Simulation summary

Calculations on GaLiNa₂I₄ (space group I4/mmm) with HSE06 yield a lowest optical phonon at the zone centre (negative if imaginary) of -98.84 cm⁻¹.